Crystal; Case; Method; Gold-bromine distance in the transition-state geometry, for the bond that forms [Å]; Au-Br distance at the transition state, a bond that the reaction breaks, shorter of two [Å]; Au-Br distance at the transition state, a bond that the reaction breaks, longer of two [Å]; Lower bound on the imaginary frequency of the transition state [cm^-1]
Au(111) with 0.9×10¹⁴ cm⁻² Br adsorbed on the terrace; etch step *AuBr + *Br → AuBr2(g) (the Au is an adatom, and takes Br from the terrace), 1.16 nm² cell; r²SCAN+rVV10; 3.06; 2.98; 5.23; 37